DFT results

| crystal | space group | case | method | workfunction [eV] |
|---|---|---|---|---|
| Sc₄PtAu₂Zn intermetallic | R-3m, rhombohedral | (11-20) facet, film 9.4 angstroms in thickness | PBEsol | 3.68 |